Computed values

At the r2SCAN+U level, BaCu14O8 (C2/c) shows a modulus of rigidity (G) of 7 GPa and a Young's modulus of 21 GPa.
At the r²SCAN level, La2AuGe3 (P-6m2) shows a modulus of rigidity (G) of 35 GPa and a Young's modulus of 92 GPa.
At the r2SCAN+rVV10 level, B3ON2F (Pmmn) shows a modulus of rigidity (G) of 35 GPa and a Young's modulus of 87 GPa.
At the r²SCAN level, Mg2SbN (P2/m) shows a b-axis plasma energy ħω_p of 7.41 eV and an intraband plasma frequency for c-axis polarisation of 2.86 eV.
At the r²SCAN level, Sm3BiO3 (P4_2/mnm) shows a B0 of 99 GPa.
According to r²SCAN, Hf2TiRhIr2BiSb2 (I-4m2) has a magnetic moment of 0.0 Bohr magnetons per atom.
At the r2SCANh level, Ca7(CN2)3F8 (P2_1/m) shows an ε_inf of 2.62, a wavenumber of the lowest optical phonon at the Γ point of 18 1/cm and a frequency of the highest optical mode at the Γ point (LO–TO splitting included) of 2198 1/cm.
According to r²SCAN, K2Au3S2I (R-3m) has a calculated VBM–CBM gap of 2.1 eV.